hexagonal close-packed Zn, (0001) surface, t_film = 9.8 Å by GGA-PBE -> DOS within ~0.2 eV of EF 0.212 states/eV per atom
B2 CoAl in #221, (110) surface, t_film = 4.0 Å by GGA-PBE -> DOS within ~0.2 eV of EF 1.347 states/eV per atom
NiSi2 in Fm-3m, (110) surface, 5.8 Å film by GGA-PBEsol -> DOS within ~0.2 eV of EF 0.503 states/eV per atom
strontium palladium germanide SrPd2Ge2 in #139 by r²SCAN -> DOS within ~0.2 eV of EF 0.522 states/eV per atom
Zr3C2N in #182, (10-10) surface, t_film = 4.9 Å by r²SCAN+SOC -> DOS within ~0.2 eV of EF 0.528 states/eV per atom
cobalt nickel silicide CoNiSi2 in #25, (110) surface, t_film = 4.4 Å by GGA-PBE -> DOS within ~0.2 eV of EF 0.774 states/eV per atom, maximum local spin moment 0.000 μB
L12 Fe3Pt in #221, (111) surface, t_film = 6.4 Å by GGA-PBE -> DOS within ~0.2 eV of EF 1.186 states/eV per atom, maximum local spin moment 2.978 μB
AuCu intermetallic, (110)-oriented film, ≈10-Å-thick layer by GGA-PBEsol (remark: doubtful) -> DOS within ~0.2 eV of EF 0.302 states/eV per atom
lanthanum copper antimonide LaCuSb2 in #129, (100) surface, t_film = 6.6 Å by PBE+D3 (remark: doubtful) -> DOS within ~0.2 eV of EF 0.559 states/eV per atom
NaCu4Sb2 in R-3m, (11-20) surface, 4.3 Å film by r²SCAN -> DOS within ~0.2 eV of EF 0.316 states/eV per atom
ZrGa3, (100) film, about 10 Å thick by GGA-PBEsol -> DOS within ~0.2 eV of EF 0.597 states/eV per atom
α-Nb2C in #62, (100) surface, t_film = 5.4 Å by GGA-PBEsol -> DOS within ~0.2 eV of EF 0.994 states/eV per atom